MgSiO3 post-perovskite (#63), +2% strain along [010], no Poisson relaxation by r2SCAN+D4 => theoretical band gap 5.85 eV [expt.: unstrained MgSiO3 (enstatite, Pbca): band gap 8.8 eV (300 K, normal-incidence specular reflectance)]
Zn3S2Te (R3m) by PET-OMAD-S (machine-learned potential) => shear modulus (Hill average) 26.98 GPa, Young's modulus (Hill average) 70.77 GPa, elastic constant C11 100.9 GPa, elastic constant C12 45.72 GPa, elastic constant C13 37.74 GPa, elastic constant C33 120.2 GPa
orthorhombic YBi3O4Se2 (#38) by HSE06 hybrid DFT => volume 18.2 Å³ per atom
cubic AlVO4 (#216) by MS2 => energy of formation -2.58 eV per atom
ZrAu4 (I4/m) by r2SCAN meta-GGA => density 16.18 g/cm³, mean distance to the nearest neighbour 2.888 Å, lattice constant a 6.633 Å, lattice constant c 4.100 Å, mean distance from the Zr site to its 12 nearest neighbours 2.932 Å
Co7Ga (Fm-3m) by r2SCAN+rVV10 => volume 11.1 Å³ per atom
orthorhombic V3GeS8 (#71) by HSE06 hybrid DFT => theoretical band gap 0.00 eV
VW3CN3 (Pmm2) by r2SCAN meta-GGA => volume 9.8 Å³ per atom